DFT results

Ni4InAuZn2 (Cmmm) by DFT (r2SCAN) (remark: doubtful: the cell and its end members may not have kept one structure) => mixing energy relative to Ni$_2$AuZn and Ni$_2$InZn in the I4/mmm structure -3.604 meV atom⁻¹